Calculated properties

- otherwise hydrogen-terminated diamond(111), reaction C2H2(g) → C2H2* (addition to dangling bonds; one C atom bonds to the bare site) at a bare C atom, with an H-terminated C neighbour, 0.88 nm² supercell: rev-vdW-DF2//r2SCAN+rVV10 (remark: r2SCAN+rVV10 missed its lab check on barriers) activation energy with respect to the adsorbed reactant 0.24 eV, TS energy vs. separated reactants 0.03 eV, ΔE‡_rev 0.98 eV, ΔE‡_overall, largest rise from any state to a subsequent one 0.24 eV
- a single Ru adatom on TiN(111), with a full layer of O in the places of the next N: rev-vdW-DF2 (remark: the same calculation in r2SCAN+rVV10 missed its lab check on barriers; an idealized termination) lowest-barrier direction's hop activation energy 0.762 eV
- Sb on Se's site in free-standing monolayer InSe: DFT-HSE06 (remark: a charge is only barely stable) stable charge state, max. 1 e, stable charge state, min. -1 e
- antipolar orthorhombic (Pbca) Hf0.5Zr0.5O2 with Ge on 3.12% of the cation sites and uncompensated vacancies on 1.56% of the O sites, stress-free, one quasi-random Zr16Hf15GeO63 cell: r2SCAN+rVV10 (remark: not checked against measurements) minimum pseudocubic lattice parameter 5.007 Å, intermediate edge length of the pseudocubic cell 5.080 Å, largest pseudocubic lattice parameter 5.249 Å
- a-InGaZnO (In:Ga:Zn = 1:1:4), O atom (bonded to 1 In, 1 Ga and 2 Zn; 2.62 Å from the defect) at interstitial H (charge -1; as H on metal; nearest metals Zn at 1.6 Å, Zn at 1.7 Å, Zn at 2.9 Å, Ga at 3.2 Å and In at 3.5 Å): DFT-r2SCAN (remark: such values missed their lab check; a learned potential made the glass; usually not the lowest form at this charge; includes a lasting rearrangement of the glass; the sign means little, as η is near 1) C_Q(¹⁷O) -2.60 MHz, EFG asymmetry parameter η 0.91
- zinc-blende AlAs in F-43m, C on As's site next to O on As's site, in its lowest form at each charge: DFT-HSE06 (remark: the pair may not be bound; not checked against measurements) lowest principal value of the force dipole tensor at defect charge q = -2, Fermi level at the top of the valence band (positive when it dilates the crystal) -31.2 eV, intermediate principal value of the elastic dipole tensor (positive = expansive) for charge state -2, Fermi level at the VBM -28.1 eV, P_max(q = -2, EF = E_VBM), largest eigenvalue of the elastic dipole tensor (positive = expansion) -15.1 eV
- B1 magnesium monoxide, C substituting for O, charge q = 0, 2S = 2, n_def = 1×10²⁰ cm⁻³: HSE06 (partly with r2SCAN force constants) + T-matrix and Boltzmann transport (remark: the same calculation in r2SCAN missed its lab check; leaves out scattering by the defect's spin or reorientation; the change in the bonds probably reaches beyond the atoms calculated) lattice thermal conductivity κL at 300 K for a boundary mean free path of 20 nm 17.6 W m-1 K-1, lattice thermal conductivity κL at 300 K for a boundary mean free path of 100 nm 27.8 W m-1 K-1, lattice thermal conductivity κL at 300 K for a boundary mean free path of 1000 nm 37.4 W m-1 K-1
- monoclinic (P21/c) ZrO2 with Lu on 6.25% of the cation sites and compensating vacancies on 1.56% of the O sites, clamped to the polar phase's (001) plane at +2% biaxial strain, in its own lowest orientation, one quasi-random Zr30Lu2O63 cell: r2SCAN+rVV10 ⟨Z*⟩ of Lu 3.82 e, ⟨Z*⟩ of Zr 5.27 e, ⟨Z*⟩ of O -2.63 e
- bare NiSi(010), in the setting Pnma, whose b is the shortest axis, reaction BuSH → C4H9S* + H* (by C-H scission; BuSH = butanethiol), 1.13 nm² cell: r2SCAN+rVV10 (remark: not checked against measurements; the slab has a lower form) ΔE, separated reactants → adsorbed products -0.40 eV
- gas-phase dissociative electron attachment e⁻ + BH2(NHMe) → BH2⁻ + NHMe: CCSD(T)//ωB97X-D3(BJ) (remark: not checked against measurements; a ground state's spin is unsure) thermochemical threshold Eth(0 K) 5.59 eV
- one O2 molecule on free-standing pristine monolayer 1H-MoS2, in the van der Waals well: r2SCAN+rVV10 distance between the center of mass and the sheet midplane 4.64 Å, acute angle between the molecule's axis and the sheet's normal 89 degrees, net charge of the molecule from Bader analysis -0.01 e, shortest interatomic distance between the molecule's oxygen and the sheet's sulfur 3.45 Å, O-O bond length in the molecule 1.224 Å, maximum atomic displacement in the sheet 0.00 Å
- zinc-blende cadmium monosulfide in F-43m, B substituting for Cd: DD-RSH-CAM (remark: a further charge may be stable; this method missed its lab check) most positive stable charge 1 e, lowest charge state that is stable 0.00 e
- otherwise bare (001) surface of tetragonal β-Mo2N-type W2N with adsorbed H2O, associative (non-dissociative) adsorption at 0.68 nm⁻²: r2SCAN+rVV10 (remark: the surface is metastable, as it has a lower form) deformation energy of the surface 0.06 eV, molecular deformation energy on adsorption 0.01 eV, interaction energy of the deformed adsorbate and surface -1.12 eV, nonlocal correlation contribution to the adsorption energy (dispersion) -0.16 eV, ΔZPE of adsorption 0.09 eV, harmonic wavenumber of the highest-frequency adsorbate mode 3737 cm-1
- the gas-phase reaction InMe2(OtBu) → InMe2(OH) + Me2C=CH2: r2SCAN-D4//PBE0-D3(BJ) (remark: not checked against measurements) one-step enthalpy of the transition state relative to the reactants at 298 K 231.6 kJ/mol
- slab model of the orthorhombic Pca21 ZrO2 (101) surface (free-standing, 8 cation layers), c as polar axis, both surfaces F-substituted, each with 1 × (2 F for one O) per 37 Å², P+ and P− faces as cut: r2SCAN+rVV10 (remark: not checked against measurements; the film left that phase as it relaxed, and what it became depends on the search) effective coordination number CN_eff for cation plane 7, starting from the surface with positive polarization charge 6.4, effective coordination number CN_eff for cation plane 8, starting from the surface with positive polarization charge 5.8
- β-phase Si3N4(0001) with surface group densities of 6.0 nm⁻² (NH2) and 6.0 nm⁻² (NH), reaction N-H* + N-Si(SiCl3)Cl2* → (N)2Si(SiCl3)Cl* + HCl (later ligand exchange; following N-H* + Si2Cl6 → N-Si(SiCl3)Cl2* + HCl; the grafted Si is bonded to one NH of the surface; SiCl3 = trichlorosilyl), 1.50 nm² supercell: ωB97M-V//r2SCAN+rVV10 with a CCSD(T) cluster correction (remark: r2SCAN+rVV10 missed its lab check on barriers; may be largely strain; the saddle may be that of another motion) forward activation energy 1.50 eV
- Al(C2H5)2(CH3)* dissociation to Al(C2H5)(CH3)* + C2H5* on Al3Ta(110)-Al: r2SCAN+rVV10//rev-vdW-DF2 (remark: the same calculation in rev-vdW-DF2 missed its lab check) transition-state energy relative to the adsorbed reactant 0.31 eV, transition-state energy relative to the gas-phase reactant -1.24 eV
- dissociation of adsorbed CHCHCCHC into adsorbed CCHCCHC and H on Ni(111): harmonic transition-state theory on optB88-vdW//rev-vdW-DF2 (remark: the same calculation in rev-vdW-DF2 missed its lab check on barriers) log₁₀ of the forward rate constant kf (s⁻¹) at 200 °C 5.8, log₁₀ of the forward rate constant kf (s⁻¹) at 300 °C 7.1, log₁₀ of the forward rate constant kf (s⁻¹) at 400 °C 8.0, log10(k_rev/s⁻¹) at 300 °C, per site at unit coverages 7.9
- biaxially strained GaN(10-10) (+3.0% in plane, otherwise clean), reaction H* + H* → H2(g) (recombinative desorption) at two bonded surface atoms (Ga-H and N-H), 1.40 nm² supercell: HSE06-D3(BJ)//r2SCAN+rVV10 (remark: not checked against measurements) reaction energy with products at infinite separation 1.96 eV, surface reaction energy excluding product desorption 1.80 eV, energy required to desorb the gaseous product 0.16 eV
- gas-phase protolysis Mo(CH2CHCH2)Cp(CO)2 + HCl → MoCpCl(CO)2 + CH3CHCH2: r2SCAN-D4//ωB97X-D3(BJ) (remark: the same calculation in ωB97M-V missed its lab check on activation energies) enthalpy of the singlet transition state for step 1 of 2 relative to the separated reactants at 298 K 68.7 kJ/mol
- dissociation of adsorbed SiH3OH into adsorbed SiH2OH and H on Mo(321): harmonic transition-state theory on RPBE//rev-vdW-DF2 (remark: it probably has a faster way to split) log₁₀ of the forward rate constant kf (s⁻¹) at 200 °C 13.0, log₁₀ of the forward rate constant kf (s⁻¹) at 300 °C 13.1, log₁₀ of the forward rate constant kf (s⁻¹) at 400 °C 13.1, log10(k_rev/s⁻¹) at 300 °C, per site at unit coverages 2.8, reactive sticking coefficient at 300 °C (log10) 0.0
- amorphous In2O3, In atom (bonded to 6 O; 3.67 Å from the defect) at interstitial H (charge -1; as a hydroxyl; nearest metals In at 2.2 Å, In at 2.4 Å, In at 2.5 Å, In at 3.0 Å and In at 3.4 Å): HSE06 on r2SCAN geometries (remark: such values missed their lab check, which had only other elements; a learned potential made the glass; it may ionize in a larger cell; metals trap two of the electrons, and in HSE06 such forms are almost never as stable as charge +1) ¹¹⁵In quadrupole coupling C_Q (eQV_zz/h) -197 MHz
- SiMe3(NHSiMe3) adsorbed on bare Rh(111), associative (non-dissociative) adsorption at 1.01 nm⁻²: r2SCAN+rVV10 (remark: this method missed its lab check; at best metastable, as a reacted form is lower in r2SCAN+rVV10) adsorbate binding energy Eb (more negative = stronger binding) -1.13 eV
- an O vacancy near the interface of amorphous SiO2 on amorphous InGaZnO4, 6.4 Å into the amorphous InGaZnO4 from interface 1, total charge +2, reaction: H in the O vacancy + H on a nearby anion → the vacancy + H2: DFT-r2SCAN (remark: one path at one site in one model; the reactants have a lower arrangement; only H's modes are counted, with one too many at the saddle; not checked against measurements) forward-barrier shift from zero-point motion with hydrogen -0.111 eV, zero-point energy correction to the forward activation energy, with deuterium -0.078 eV, zero-point shift of the backward barrier, protium -0.024 eV, ZPE correction to the reverse activation energy (D) -0.017 eV, ΔE_ZPE (reaction, H) -0.087 eV, ZPE correction to the reaction energy (D) -0.061 eV